Computed values

Within PBEsol on r²SCAN+rVV10 geometries, a perovskite superlattice with SrZrO$_{3}$ and BaZrO$_{3}$ layered parallel to the (111) plane (alternating 3 and 1 cation layers, stress-free, space group P21, pseudocubic axes with a ≤ b ≤ c) (remark: not checked against measurements) is found to have a ⟨Z*$_{aa}$⟩ of Zr of 5.98 e, a site-averaged b-axis Born effective charge of zirconium of 5.97 e, a site-averaged BEC of Zr along c of 5.97 e, a ⟨Z*$_{aa}$⟩ of O of -2.83 e, a site-averaged b-axis Born effective charge of oxygen of -2.85 e and a site-averaged BEC of O along c of -2.85 e.